{"formula": "SrCa3O4", "sg": "Pm-3m", "xc": "rigid-ion Morse (force field)", "cell volume per atom [Å3/atom]": 14.5}